Simulation summary

compound, system, method, remark, "change in the vacuum level from the unmodified surface, with potentials aligned deep in the slab [eV]"
Ge(111)-H surface with 9.6 nm⁻² of additional adsorbed H on top of one H per top Ge atom, 1.25 nm² surface cell, HSE06//r2SCAN+rVV10, "a rebuilt layer, which a real surface needn't reach; r2SCAN+rVV10 missed its lab check on level shifts", 0.04
4H-SiC(11-20) with 3.7 F per nm² adsorbed onto the initially bare surface, 1.07 nm² surface cell, HSE06//r2SCAN+rVV10, r2SCAN+rVV10 missed its lab check on level shifts, 0.55
F-covered α-quartz SiO2(0001) (9.7 F nm⁻²) with 4.2 HF nm⁻² adsorbed, 1.44 nm² surface cell, RPBE//r2SCAN+rVV10, "a rebuilt layer, which a real surface needn't reach", 0.07
"Si(111), with one OH on each top Si atom, after replacing 0.9 OH per nm² by F", 1.15 nm² cell, HSE06//r2SCAN+rVV10, r2SCAN+rVV10 missed its lab check on level shifts, 0.21
amorphous Al2O3 with 9.9 S-for-O substitutions per nm² on its originally clean surface, 1.11 nm² surface cell, rev-vdW-DF2//r2SCAN+rVV10, "a rebuilt layer, which a real surface needn't reach; one patch of a glass that a learned potential made; the slab may be too thin", 1.73
"hydroxylated monoclinic ZrO2(-111), with 4.5 bridging OH per nm², after adsorbing 3.0 HCl per nm²", 1.33 nm² cell, HSE06//r2SCAN+rVV10, "a rebuilt layer, which a real surface needn't reach", 1.06